First-principles data

CdMnCl4, sheet, +2% uniaxial strain in its plane, at right angles to a shortest lattice vector by r2SCAN meta-GGA -> IP 6.7 eV
NbMoO4, atomically thin sheet by DFT (PBEsol) -> density of states within about 0.2 eV of the Fermi energy 0.334 states/eV per atom
LaAg2 (space group Imma, #74), +2% equibiaxial strain in (010) by PBEsol+D3(BJ) -> density of states within about 0.2 eV of the Fermi energy 0.871 states/eV per atom
Sr2HfTiO6 (space group P4/mmm), at 6 GPa by DFT (PBEsol) (remark: doubtful) -> harmonic mean of the directional hole effective masses 1.197 mₑ
MnPdNi6 (space group P4/mmm, #123) by revPBE -> net magnetization 0.9 μB per atom
olivine-type LiFeAsO4 by DFT (PBEsol) -> formation enthalpy -1.4 eV/atom
CdSnPbCl6 (space group P312, #149) by r2SCAN meta-GGA -> effective mass of electrons 0.39 mₑ
IrCu3Al8 (space group C222, #21), -1.5% equibiaxial strain in (010) by DFT (PBE) -> V/N 15 Å³/atom
LiCd (space group R-3m, #166) by DFT (PBEsol) -> density of states within about 0.2 eV of the Fermi energy 0.358 states/eV per atom
HgGaSeTe (space group P-6m2, #187) by PBE+D3(BJ) -> volumetric mass density 6.403 g cm⁻³, avg. NN distance r_NN 2.584 angstrom, lattice parameter along the a axis 4.288 angstrom, unit cell dimension c 15.53 angstrom, average nearest-neighbor distance at the 4-coordinate Hg site 2.702 angstrom
PbSiC2 (space group P3m1, #156), -1% equibiaxial strain in (0001) by DFT (PBE) -> (0001) out-of-plane strain 0.275 %
Al2NP (space group P-4m2, #115) by RPBE -> V/N 15 Å³/atom